First-principles data

With PET-OMat-S (machine-learned potential), we obtain for Zn4Ir2Ru2ScMg3 (Cm) an energy of formation of -0.27 eV/atom. Calculations on Pb substituting for Al in Zn2AlNO2 (Cmc21) (1 in 6) with SCAN+rVV10 (remark: doubtful: it includes the strain energy of another functional's geometry) yield a substitution energy of 6.90 eV. With LAK, we obtain for GeSb2Te4 (R3m) a theoretical widest gap near the Fermi level of 0.211 eV and a theoretical gap between filled and empty levels of 0.211 eV. With DFT-PBEsol, we obtain for weberite-type CrNiNa2F7 (remark: not the ground state) a largest spin moment on one atom of 2.529 μB.